Calculated properties

r²SCAN predicts that a Zn atom (bonded to 4 O; 2.87 Å from the defect) at interstitial H (charge -1; as H on metal; nearest metals Ga at 1.6 Å, In at 2.5 Å, In at 2.5 Å, Zn at 2.6 Å and Ga at 2.6 Å) in low-density amorphous InGaZnO₄ (5.53 g/cm³) (remark: not checked against measurements; a learned potential made the glass; usually not the lowest form at this charge; without the cell's charged background, about 0.2 eV higher per unit of positive charge; with the core hole its sign may differ) has an initial-state contribution to the Zn 1s binding energy shift from the average over Zn atoms in the defect-free film of 0.13 eV and an initial-state Zn 1s core-level shift (CLS) from the same atom's binding energy in the pristine structure of 0.10 eV.
r²SCAN predicts that a Zn atom (bonded to 4 O; 3.72 Å from the defect) at an O vacancy holding one H (charge -1; as H on metal; the missing O was bonded to 1 In and 3 Zn; nearest metals Zn at 1.5 Å, Zn at 1.8 Å, In at 2.0 Å, Zn at 2.5 Å and Zn at 3.1 Å) in a-In-Zn-O (cation ratio In:Zn = 1:3) (remark: not checked against measurements; a learned potential made the glass; it may ionize in a larger cell; metals trap two of the electrons, and in HSE06 such forms are almost never as stable as charge +1; without the cell's charged background, about 0.2 eV higher per unit of positive charge; with the core hole its sign may differ) has an initial-state contribution to the Zn 1s binding energy shift from the average over Zn atoms in the defect-free film of -0.26 eV and an initial-state Zn 1s core-level shift (CLS) from the same atom's binding energy in the pristine structure of -0.03 eV.
r²SCAN predicts that a Zn atom (bonded to 6 O; 3.91 Å from the defect) at an O vacancy holding one H (charge -1; as H on metal; the missing O was bonded to 1 In and 2 Zn; nearest metals Zn at 1.6 Å, Zn at 1.9 Å, In at 2.0 Å, Zn at 3.0 Å and Zn at 3.1 Å) in amorphous In-Ga-Zn oxide (In:Ga:Zn = 1:1:2) (remark: not checked against measurements; a learned potential made the glass; it may ionize in a larger cell; metals trap two of the electrons, and in HSE06 such forms are almost never as stable as charge +1; without the cell's charged background, about 0.2 eV higher per unit of positive charge; with the core hole its sign may differ) has an initial-state contribution to the Zn 1s binding energy shift from the average over Zn atoms in the defect-free film of -0.49 eV and an initial-state Zn 1s core-level shift (CLS) from the same atom's binding energy in the pristine structure of 0.02 eV.